{"formula": "rock-salt europous oxide", "xc": "LAK", "remark": "doubtful", "DOS within ~0.2 eV of E_F [states/eV per atom]": 0.420, "spin polarisation near the Fermi level [%]": 89.85}
{"formula": "PbSiBiSb", "sg": "R3m, rhombohedral", "xc": "rVV10", "DOS within ~0.2 eV of E_F [states/eV per atom]": 0.353, "mean Fermi velocity ⟨v_F⟩ [10⁵ m/s]": 9.321}